{"compound": "Ga3AlN3As", "space_group": "Pm, monoclinic", "system": "+1.2% biaxial strain in the (001) plane", "method": "SevenNet-0 (machine-learned potential)", "lowest optical phonon at the zone centre (negative if imaginary) [cm⁻¹]": 78.88}
{"compound": "BaSr2Cu", "space_group": "P4mm, tetragonal", "method": "GGA-PBEsol", "resistivity times mean free path, ρλ (in the basal plane) [10⁻¹⁶ Ω m²]": 19.74, "resistivity times mean free path, ρλ (along c) [10⁻¹⁶ Ω m²]": 28.05, "Poisson's ratio (Hill average)": 0.247, "longitudinal speed of sound in a polycrystal [km/s]": 2.773, "transverse speed of sound in a polycrystal [km/s]": 1.607, "elastic Debye temperature [K]": 156.7}
{"compound": "Ba2SrB2O6", "space_group": "R-3m, rhombohedral", "method": "DFT-LDA", "elastic constant C13 [GPa]": 59.98, "elastic constant C33 [GPa]": 90.94, "elastic constant C44 [GPa]": 24.71, "Poisson's ratio (Hill average)": 0.329, "longitudinal speed of sound in a polycrystal [km/s]": 5.208, "transverse speed of sound in a polycrystal [km/s]": 2.631}
{"compound": "ScZn2Al", "space_group": "P4/mmm, tetragonal", "method": "GGA-PBEsol", "elastic Debye temperature [K]": 419.3}
{"compound": "HgAl4As4S", "space_group": "R3m", "method": "MACE-MPA-0 (machine-learned potential)", "elastic constant C44 [GPa]": 25.10, "Poisson's ratio (Hill average)": 0.326, "longitudinal speed of sound in a polycrystal [km/s]": 4.986, "transverse speed of sound in a polycrystal [km/s]": 2.536, "elastic Debye temperature [K]": 293.2}
{"compound": "Ga4Al2Sb3As3", "space_group": "P-4m2, tetragonal", "method": "GGA-PBEsol", "elastic constant C44 [GPa]": 42.60, "Poisson's ratio (Hill average)": 0.259, "Vickers hardness (empirical estimate) [GPa]": 5.154, "longitudinal speed of sound in a polycrystal [km/s]": 4.597, "transverse speed of sound in a polycrystal [km/s]": 2.623, "elastic Debye temperature [K]": 293.9}
{"compound": "Bi3InS6", "space_group": "R3m, rhombohedral", "method": "PET-MAD-S 1.6+D3(BJ) (machine-learned potential)", "volume [Å³ per atom]": 25}
{"compound": "La7In", "space_group": "Fm-3m", "system": "+3% uniaxial strain along [110]", "method": "MS0", "theoretical band gap [eV]": 0.0}
{"compound": "BaAg4Sb2", "space_group": "R-3m, rhombohedral", "method": "r²SCAN", "lowest optical phonon at the zone centre (negative if imaginary) [cm⁻¹]": 36.11}
{"compound": "HfTa2VC3", "space_group": "R3m, rhombohedral", "method": "SevenNet-0 (machine-learned potential)", "remark": "without LO-TO splitting", "highest zone-center phonon [cm⁻¹]": 670}
{"compound": "MoSeTe", "space_group": "P6_3mc, hexagonal", "method": "r²SCAN", "remark": "doubtful: it includes the strain energy of another functional's geometry", "formation energy [eV per atom]": -0.3}
{"compound": "InGaAsP", "space_group": "P-4m2, tetragonal", "system": "+1.5% uniaxial strain along [001]", "method": "GGA-PBEsol", "volume [Å³ per atom]": 24}
{"compound": "Bi4S4I3Cl", "space_group": "P3m1, trigonal", "method": "PET-OMat-S+D3(BJ) (machine-learned potential)", "bulk modulus [GPa]": 22}
{"compound": "Hf4NiAl", "space_group": "I422, tetragonal", "method": "MACE-MPA-0 (machine-learned potential)", "shear modulus (Hill average) [GPa]": 33.36, "Young's modulus (Hill average) [GPa]": 92.23, "elastic constant C11 [GPa]": 166.3, "elastic constant C12 [GPa]": 119.7, "elastic constant C13 [GPa]": 105.1, "elastic constant C33 [GPa]": 182.6}
{"compound": "InGaB2N4", "space_group": "I-42m, tetragonal", "method": "r²SCAN", "volume [Å³ per atom]": 9}
{"compound": "CsLiCdSe2", "space_group": "I-4m2", "method": "GGA-PBEsol", "remark": "without LO-TO splitting", "highest zone-center phonon [cm⁻¹]": 306}